Calculated properties

At the transition-state theory on optB88-vdW//r2SCAN+rVV10 level, the reaction O-H* + Hf(MeCp)2Me2 → O-Hf(MeCp)2Me* + CH4 (Hf(MeCp)2Me2 = dimethylbis(methylcyclopentadienyl)hafnium) at a full inhibitor layer of (dimethylamino)trimethylsilane (bound by SiMe3(NMe2) + H* → SiC3H9* + C2H7N; 2.5 per nm²), less one molecule per cell, on amorphous HfO<sub>2</sub> film surface with an areal OH density of 6.7/nm² (lateral cell area 1.19 nm², under 10 Pa of gas) (remark: not checked against measurements; one patch of a glass that a learned potential made; other bonds change too; with estimated vibrations) shows a log10 of the reverse rate constant in s⁻¹ (250 °C) of -17.6, a Arrhenius activation energy of desorption of the gaseous product (250 °C) of 0.12 eV and a log10 of the rate constant of desorption of the gaseous product in s⁻¹ (250 °C) of 11.7.
At the CCSD(T)//ωB97X-D3(BJ) level, the reaction AlH(CH<sub>3</sub>)<sub>2</sub>(g) + SiH<sub>4</sub>(g) → AlH(SiH<sub>3</sub>)(CH<sub>3</sub>)(g) + CH<sub>4</sub>(g) (remark: not checked against measurements) shows a reaction enthalpy at 298 K of -1.9 kJ/mol.